- SnTi$_2$ (P6$_3$/mmc), (11-20) face, film thickness 7.0 Å: PBEsol density of states within about 0.2 eV of the Fermi level 1.322 states/eV per atom
- 4H-niobium(IV) selenide (P-6m2), ultrathin sheet, 5 ML: PBE+D3(BJ) density of states within about 0.2 eV of the Fermi level 0.869 states/eV per atom
- Sr3Hg2 (P4/mbm), (100) surface, 4.6 Å film: r²SCAN+SOC density of states within about 0.2 eV of the Fermi level 0.688 states/eV per atom
- tantalum disilicide (TaSi$_2$), slab model of the (001) surface, ~9 Å thick, outermost Ta replaced by Nb: PBE density of states within about 0.2 eV of the Fermi level 0.801 states/eV per atom